DFT results

Crystal & Space group & System & Theory & Workfunction [eV] & observed \\
\hline
BaIr$_{4}$In$_{6}$ & - & slab model of the (001) surface, slab thickness of about 10 Å, surface indexed in the ordered cell & PBEsol & 4.06 & - \\
InSe & - & slab model of the (001) surface, thickness ≈ 9 Å, Al substituted for the outermost In & PBEsol & 4.46 & - \\
BaMg$_{2}$Ge$_{2}$ & - & slab model of the (100) surface, thickness ≈ 9 Å, Cd substituted for the outermost Mg & r2SCAN & 3.30 & - \\
HfNb$_{2}$C$_{3}$ & P$\bar{3}$m1 & (10$\bar{1}$0)-oriented surface, film 8.3 angstroms in thickness & r²SCAN+SOC & 4.28 & - \\
ZrRuRhGa & F-43m & (110) surface, 6.6 Å film & HSE06 & 4.03 & - \\
La$_{2}$PtPd & R$\bar{3}$m & (11$\bar{2}$0)-oriented surface, film 6.3 angstroms in thickness & HSE06 & 3.00 & - \\
NbRhPtCu & I-4m2 & (100) surface, 5.9 Å film & r2SCAN & 4.64 & - \\
Ba$_{8}$Mg & I4/mmm & (101)-oriented surface, film 9.0 angstroms in thickness & HSE06 & 2.30 & - \\
Cu$_{3}$Ge & Pm$\bar{3}$m & (311)-oriented surface, film 11.0 angstroms in thickness & HISS & 4.47 & Cu3Ge (ε1 (orthorhombic), Pmmn): work function = 4.47 eV (film, epitaxial on c-plane sapphire, twinned, average over surface, KPFM) \\
WRu4Al3 & I4/mmm & (100) surface, 10.6 Å film & PBEsol & 4.96 & - \\
TaWCo4 & P-3m1 & (10-10) surface, 8.1 Å film & PBEsol & 4.47 & - \\
RuZn$_{3}$ & - & slab model of the (100) surface, ≈7-Å-thick layer & HSE06 & 4.22 & - \\
Y$_{4}$Au$_{5}$In & P4/mmm & (110)-oriented surface, film 5.0 angstroms in thickness & r2SCAN & 3.42 & - \\
ZrS & - & (100) film, about 9 Å thick & HISS & 3.15 & - \\
ZrTiPt$_{2}$Si$_{2}$ & Pmc2$_{1}$ & (010)-oriented surface, film 14.9 angstroms in thickness & rev-vdW-DF2 & 4.14 & - \\
NiCu$_{2}$Al$_{2}$ & Cm & (010)-oriented surface, film 7.1 angstroms in thickness & r2SCAN & 4.48 & - \\